DFT results

* amorphous Si3N4 with 4.3 NH2 and 4.3 NH per nm², carrying the product of N-H* + Ru(EtCp)(dmpd) → N-Ru(EtCp)* + Hdmpd, H2 adsorbed, 1.16 nm² cell: rev-vdW-DF2//r2SCAN+rVV10 (remark: not checked against measurements; includes a rearrangement of the surface; one patch of a glass that a learned potential made; the precursor's own reaction is doubtful; the reference surface relaxed to a lower form; the slab has a lower form) adsorption energy for molecular (undissociated) adsorption, negative if favourable -0.22 eV